Calculated properties

* BaZrF6 (space group Cmme): HSE06 hybrid DFT calculated band gap E_g 8.71 eV
* LiRaLaTe3 (space group #63): DFT (PBE) calculated band gap E_g 1.34 eV
* AsHBr2 (space group P21/c): HSE06 hybrid DFT calculated band gap E_g 3.36 eV
* CsTlHfO3 (space group #63): an optimally tuned hybrid with spin-orbit coupling calculated band gap E_g 4.80 eV
* thallic chloride (TlCl3) (space group #12): HSE06 hybrid DFT calculated band gap E_g 3.31 eV
* MgBe2As2 (space group #164): an optimally tuned hybrid with spin-orbit coupling calculated band gap E_g 1.02 eV
* MnFe2CoB4 (space group #6): DFT (PBE) calculated band gap E_g 0.00 eV
* barium ferrate(VI) (BaFeO4) (space group #62): r²SCANh calculated band gap E_g 2.88 eV
* Ca2FeO4 (space group #12): r²SCAN+U calculated band gap E_g 1.72 eV
* LuCo4Au (space group #216): r2SCAN meta-GGA calculated band gap E_g 0.00 eV
* Cs5S2Cl (space group #33): r²SCAN+rVV10 calculated band gap E_g 2.27 eV
* NaLuO2 (space group #141): HSE06 hybrid DFT calculated band gap E_g 5.72 eV